HSE06 gives Hg₂PtPd₂O₈ (space group C2/m) an onset of strong absorption (10 per μm) of 2.633 eV, a reflectance at 589 nm of 26.07 %, a refractive index at 589 nm of 3.087, an extinction coefficient at 589 nm of 0.000, a refractive index at 193 nm of 1.728 and an extinction coefficient at 193 nm of 2.084.
MGGAC gives magnesium germanium phosphide (space group I-42d) (+3% biaxial strain in the (001) plane) an onset of strong absorption (10 per μm) of 3.042 eV, a reflectance at 589 nm of 24.77 %, a refractive index at 589 nm of 2.982, an extinction coefficient at 589 nm of 0.000, a refractive index at 193 nm of 1.980 and an extinction coefficient at 193 nm of 2.411.
mBEEF gives Sc₂BaTe₄O₁₂ (space group P-1) an onset of strong absorption (10 per μm) of 4.239 eV, a reflectance at 589 nm of 11.47 %, a refractive index at 589 nm of 2.024, an extinction coefficient at 589 nm of 0.000, a refractive index at 193 nm of 2.234 and an extinction coefficient at 193 nm of 1.202.
GW (G₀W₀@HSE06) predicts that PtSn₂HfS₈ (space group P3m1) (+3.6% biaxial strain in the (0001) plane) has an onset of strong absorption (10 per μm) of 2.314 eV, a reflectance at 589 nm of 30.23 %, a refractive index at 589 nm of 3.441, an extinction coefficient at 589 nm of 0.066, a refractive index at 193 nm of 2.637 and an extinction coefficient at 193 nm of 1.872.